[RPBE + Boltzmann transport with electron-phonon scattering] Cu3Au-type Ni3Sn (remark: the same calculation in r2SCAN missed its lab check on Hall coefficients for a constant mean free path): 295 K ordinary Hall coeff. (low field, − for electrons, + for holes) = -31.6 ×10⁻¹⁰ m³/C, phonon-limited Hall mobility μH at 295 K = 83 cm²/Vs
[r2SCAN+rVV10] Cu(111) surface carrying 6.1 adsorbed fluorine atoms per nm², with no termination before adsorption, periodic surface cell, 0.66 nm² in area: broken backbonds per supercell = 0.0
[r²SCAN] alpha-Al2O3, nitrogen on the oxygen site (N_{O}), charge 0, C2 symmetry, atom: the defect's N, with 4 Al as neighbours: highest single-atom vibrational wavenumber with all other atoms frozen = 700 cm-1, second-highest vibrational wavenumber from the single-atom partial Hessian (all other atoms frozen) = 607 cm-1, ν̃_E (softest axis, all other atoms fixed) = 455 cm-1
[RPBE on r2SCAN geometries] amorphous Ta36Si14N50 with one Ta atom replaced by Ge, averaged over sites (remark: not checked against measurements; a learned potential made the glass; only 1 site gave a value; sites were chosen for an easy hop of the host's atom): dopant–vacancy pair binding energy, adjacent Ta vacancy, positive if attractive = -0.01 eV, vacancy exchange barrier with a neighboring Ta vacancy = 0.81 eV, vacancy-assisted diffusion activation energy measured from the Ta self-diffusion value (difference of migration barriers, less the binding to the vacancy) = -0.20 eV
[ωB97M-V//ωB97X-D3(BJ)] gas-phase dissociative ionization e⁻ + SiF3(NHtBu) → SiF3 + NHtBu⁺ (rearranged) + 2 e⁻ (remark: not checked against measurements): thermochemical threshold at 0 K = 9.86 eV
[LAK + Boltzmann transport with a constant mean free path] LiTi3S6 (P-3m1, trigonal), crystal structure from r2SCAN (remark: the same calculation in r2SCAN missed its lab check; without dispersion, so weakly bound layers or chains may lie too far apart; so anisotropic that a polycrystal's value can lie far from the mean; numerically unsure, as it hardly conducts in one direction): initial slope dρ_H/dB of the ordinary Hall resistivity for B ∥ a at 295 K (negative if electron-like) = -7.91 ×10⁻¹⁰ m³/C, weak-field ordinary Hall constant at 295 K for a c-axis field (positive if hole-like) = -8.82 ×10⁻¹⁰ m³/C, ordinary Hall coefficient R0 in the weak-field limit at 295 K, averaged over directions (negative for electron-like carriers) = -8.21 ×10⁻¹⁰ m³/C
[LC-ωPBE-D3(BJ)/SMD//B3LYP-D4] the aqueous cleavage of the Si-O bond of Si(OSi(OH)3)(OH)2-OSi(OH)3 (a cluster model of SiO2) by OH⁻, 3 further explicit waters, etchant at 1 mol/L, associative path (remark: this method missed its lab check; the change with temperature is unreliable): log10(k_Eyring/s⁻¹) per bond at 80 °C with 1 mol/L etchant = 4.3
[PBEsol (partly with r2SCAN force constants) + T-matrix] diamond cubic Si, interstitial platinum (Pt_{i}), charge state q = 0 (remark: not checked against measurements; from a small supercell, whose images affect the defect strongly; rough, as an atom is too loosely held to be harmonic; rough, as it relaxed to another structure than r2SCAN's; that move may be an artifact of one k-point; rough, as its distortion may be an artifact of one k-point): phonon frequency at the scattering resonance = 0.87 THz